1. amorphous multicomponent oxide with In, Ga and Zn cations in a mole ratio of 3:1:2, nearest metal to an H on metal at an O vacancy holding two H (charge +2): r²SCAN (remark: such values missed their lab check, which had only other elements; a learned potential made the glass; some sites include a lasting rearrangement of the glass) size of the quadrupole coupling C_Q of ¹¹⁵In (mean over 4 sites where that is In) 179 MHz, size of the quadrupole coupling C_Q of ¹¹⁵In (lowest of 4 sites where that is In) 158 MHz, size of the quadrupole coupling C_Q of ¹¹⁵In (highest of 4 sites where that is In) 212 MHz, scatter (1σ) of the size of the quadrupole coupling C_Q of ¹¹⁵In (over 4 sites where that is In) 26 MHz
2. a-InGaO (In:Ga = 2:1), metal atom (of those within 4 Å) whose 1s level changes most at an O vacancy (charge +2): r²SCAN (remark: such values missed their lab check, which had only other elements; a learned potential made the glass; some sites include a lasting rearrangement of the glass) size of the quadrupole coupling C_Q of ¹¹⁵In (mean over 21 sites where that is In) 268 MHz, size of the quadrupole coupling C_Q of ¹¹⁵In (lowest of 21 sites where that is In) 72 MHz, size of the quadrupole coupling C_Q of ¹¹⁵In (highest of 21 sites where that is In) 473 MHz, scatter (1σ) of the size of the quadrupole coupling C_Q of ¹¹⁵In (over 21 sites where that is In) 87 MHz, size of the quadrupole coupling C_Q of ¹¹⁵In (mean over the 4 sites where it's bonded to 4 O) 337 MHz, size of the quadrupole coupling C_Q of ¹¹⁵In (mean over the 12 sites where it's bonded to 5 O) 276 MHz
3. a-InGaO (In:Ga = 1:1), metal atom (of those within 4 Å) whose 1s level changes most at an O vacancy (charge +2): HSE06 on r²SCAN geometries (remark: such values missed their lab check, which had only other elements; a learned potential made the glass; some sites aren't minima in HSE06; some sites include a lasting rearrangement of the glass) size of the quadrupole coupling C_Q of ¹¹⁵In (mean over the 7 sites where it's bonded to 6 O) 260 MHz
4. amorphous In-Ga-Zn oxide (In:Ga:Zn = 3:2:1), metal with a share of the trapped electrons at an O vacancy (charge 0): HSE06 on r²SCAN geometries (remark: such values missed their lab check, which had only other elements; a learned potential made the glass; some sites may ionize in a larger cell; some sites aren't minima in HSE06; some sites include a lasting rearrangement of the glass) size of the quadrupole coupling C_Q of ¹¹⁵In (mean over 28 sites where that is In) 231 MHz, size of the quadrupole coupling C_Q of ¹¹⁵In (lowest of 28 sites where that is In) 100 MHz, size of the quadrupole coupling C_Q of ¹¹⁵In (highest of 28 sites where that is In) 407 MHz, scatter (1σ) of the size of the quadrupole coupling C_Q of ¹¹⁵In (over 28 sites where that is In) 82 MHz, size of the quadrupole coupling C_Q of ¹¹⁵In (mean over the 5 sites where it's bonded to 3 O) 321 MHz, size of the quadrupole coupling C_Q of ¹¹⁵In (mean over the 14 sites where it's bonded to 4 O) 218 MHz
5. amorphous multicomponent oxide with In, Ga and Zn cations in a mole ratio of 2:3:1, metal with a share of the trapped electrons at an O vacancy holding one H (charge -1; with two electrons trapped on metals): LAK on r²SCAN geometries (remark: such values missed their lab check, which had only other elements; a learned potential made the glass; some sites may ionize in a larger cell; some sites aren't minima in HSE06; some sites include a lasting rearrangement of the glass; most sites are probably less stable than at charge +1) size of the quadrupole coupling C_Q of ¹¹⁵In (mean over 26 sites where that is In) 257 MHz, size of the quadrupole coupling C_Q of ¹¹⁵In (lowest of 26 sites where that is In) 91 MHz, size of the quadrupole coupling C_Q of ¹¹⁵In (highest of 26 sites where that is In) 403 MHz, scatter (1σ) of the size of the quadrupole coupling C_Q of ¹¹⁵In (over 26 sites where that is In) 78 MHz, size of the quadrupole coupling C_Q of ¹¹⁵In (mean over the 6 sites where it's bonded to 3 O) 304 MHz, size of the quadrupole coupling C_Q of ¹¹⁵In (mean over the 14 sites where it's bonded to 4 O) 248 MHz
6. amorphous multicomponent oxide with In, Ga and Zn cations in a mole ratio of 1:1:4, metal with a share of the trapped electrons at an O vacancy (charge 0): r²SCAN (remark: such values missed their lab check, which had only other elements; a learned potential made the glass; some sites may ionize in a larger cell) size of the quadrupole coupling C_Q of ¹¹⁵In (mean over 8 sites where that is In) 216 MHz, size of the quadrupole coupling C_Q of ¹¹⁵In (lowest of 8 sites where that is In) 104 MHz, size of the quadrupole coupling C_Q of ¹¹⁵In (highest of 8 sites where that is In) 367 MHz, scatter (1σ) of the size of the quadrupole coupling C_Q of ¹¹⁵In (over 8 sites where that is In) 88 MHz
7. a-InZnO (In:Zn = 1:3), metal with a share of the trapped electrons at interstitial H (charge -1; with two electrons trapped on metals): r²SCAN (remark: such values missed their lab check, which had only other elements; a learned potential made the glass; most sites may ionize in a larger cell; most sites include a lasting rearrangement of the glass; most sites are probably less stable than at charge +1) size of the quadrupole coupling C_Q of ¹¹⁵In (mean over 25 sites where that is In) 218 MHz, size of the quadrupole coupling C_Q of ¹¹⁵In (lowest of 25 sites where that is In) 115 MHz, size of the quadrupole coupling C_Q of ¹¹⁵In (highest of 25 sites where that is In) 392 MHz, scatter (1σ) of the size of the quadrupole coupling C_Q of ¹¹⁵In (over 25 sites where that is In) 84 MHz, size of the quadrupole coupling C_Q of ¹¹⁵In (mean over the 7 sites where it's bonded to 3 O) 312 MHz, size of the quadrupole coupling C_Q of ¹¹⁵In (mean over the 15 sites where it's bonded to 4 O) 191 MHz
8. a-InGaO (In:Ga = 1:2), metal atom (of those within 4 Å) whose 1s level changes most at an O vacancy (charge +2): LAK on r²SCAN geometries (remark: such values missed their lab check, which had only other elements; a learned potential made the glass; some sites include a lasting rearrangement of the glass) size of the quadrupole coupling C_Q of ¹¹⁵In (mean over 16 sites where that is In) 275 MHz, size of the quadrupole coupling C_Q of ¹¹⁵In (lowest of 16 sites where that is In) 124 MHz, size of the quadrupole coupling C_Q of ¹¹⁵In (highest of 16 sites where that is In) 420 MHz, scatter (1σ) of the size of the quadrupole coupling C_Q of ¹¹⁵In (over 16 sites where that is In) 87 MHz